DFT results

Formula & Space group & Case & Method & Remark & Result \\
\hline
bare Pt(111) & - & surface Pt atom (bonded to 9 Pt, and to Si of the adsorbate; 0.2 Å above the adsorbate-free surface's top heavy atom) beside the adsorbed product of the step SiMe3(NMe2) → SiMe3* + NMe2*, coverage 0.94 per nm² & r2SCAN ΔSCF on r2SCAN+rVV10 geometries & its lab check passed, but had no case like this; the program warned about the relaxation's electronic state; the product may have lower forms & binding energy of the Pt 4f7/2 photoemission line (zero at the Fermi level, calibrated using one measured line) 71.45 eV; platinum 4f7/2 core-electron binding energy shift (ΔCEBE) from the same level in the substrate 0.39 eV; initial-state component of the Pt 4f7/2 binding energy shift with respect to the substrate line -0.09 eV; screening component of the substrate-referenced platinum 4f7/2 binding-energy shift 0.48 eV \\
gas-phase dissociation SiMe2(SiH3)⁺ → SiMe2 + SiH3⁺ & - & - & ωB97M-V//ωB97X-D3(BJ) & not checked against measurements & D(0 K) 3.75 eV \\
the aqueous cleavage of the Si-C bond of Si(CH2SiH3)2(OH)-CH2SiH3 (a cluster model of SiC or SiCO) by acid hydrolysis with H3O⁺ & - & 3 further explicit waters, etchant at 1 mol/L, dissociative path & r2SCAN-D4/SMD//B3LYP-D4 & this method missed its lab check; probably too high, as the hydronium must stay beside the bond & effective activation Gibbs energy at 25 °C (maximum rise above the lowest preceding minimum, reactants included) 142.6 kJ mol⁻¹; log10 of the Eyring rate constant per bond (s⁻¹) at 25 °C and 1 M etchant -12.2 \\
antiparallel bilayer SnS$_{2}$ with AbC AcB stacking & - & stacking order: bottom → top, anions: uppercase & rev-vdW-DF2 & not checked against measurements & electrostatic potential of the top vacuum region relative to the bottom one 18.7 mV; interlayer shear mode (SM) frequency for rigid layers 20.4 cm-1; interlayer breathing mode frequency in the rigid-layer approximation 32.5 cm-1; electrostatic potential offset Δφ of the upper layer relative to the lower (averaged over atomic positions) 19.2 mV \\
bare Cu(100) surface & - & ordered monolayer of the carboxylic acid C13H26O2 (R-COOH → RCOO* + ½ H2, R = dodecyl), areal density 5.26 nm⁻², 2-molecule supercell & rev-vdW-DF2 & not checked against measurements & monolayer formation energy per molecule from the uncoated substrate and the vapor (negative values favorable) -1.87 eV; ΔE$_{rxn}$ per unit area (vs uncoated surface + gas, negative if exothermic) -9.8 eV/nm²; WF of the uncoated surface 4.82 eV \\
gaseous Zn(O2CH)2 & - & name: bis(formato)zinc & binary-encounter-Bethe (BEB) theory on Hartree-Fock orbitals with an ωB97M-V threshold & not checked against measurements & total cross section for ionization by electron impact at 12 eV 0.0585 Å²; total cross section for ionization by electron impact at 15 eV 0.650 Å²; total cross section for ionization by electron impact at 20 eV 2.25 Å²; total cross section for ionization by electron impact at 30 eV 5.49 Å²; total cross section for ionization by electron impact at 50 eV 8.96 Å²; total cross section for ionization by electron impact at 70 eV 10.3 Å² \\
V_O near the a-Al$_{2}$O$_{3}$/a-InGa$_{3}$Zn$_{2}$O$_{8}$ interface & - & interface 1, depth 0.7 Å into a-Al$_{2}$O$_{3}$, 3 aluminum neighbors & r2SCAN meta-GGA & one site in one model; shallow levels aren't counted; a lower structure may be missing & equilibrium charge state over the entire bandgap of amorphous InGa$_{3}$Zn$_{2}$O$_{8}$ 2 e \\
wurtzite GaN & P63mc & B on Ga's site next to a vacancy of Ga, charge -1, spin 1, about C1 symmetry, nucleus: Ga with 4 N at 1.92 to 1.96 Å, 5.26 Å from the atom with the most spin & r2SCAN on HSE06 geometries & - & ⁶⁹Ga nuclear quadrupole coupling eQV_zz/h 11.8 MHz; site spin magnetisation (Voronoi-cell integration) -0.007 electrons \\